GaAs (F-43m), N on As's site at the Ga core of the perfect 60° dislocation, Burgers vector 1/2⟨110⟩, line along ⟨110⟩, glide plane (111), core structure: glide set, with a 5/7 ring and a single period, one defect per 16.0 Å of line; r2SCAN meta-GGA; distance from N to its nearest atom (at the core, charge 0) 1.99 Å; Löwdin charge of N (at the core, charge 0) -0.74 e; distance of its best site from the core's centre (charge 0) 3.3 Å; excess Voronoi volume of its best site in the clean core (charge 0) -5.9 %
Ta (Im-3m), interstitial N at the 1/2⟨111⟩ 71° mixed dislocation, Burgers vector 1/2⟨111⟩, line along ⟨111⟩, glide plane (110), one defect per 8.5 Å of line; DFT (PBEsol); distance from N to its nearest atom (in the bulk) 2.01 Å; Löwdin charge of N (in the bulk) -0.58 e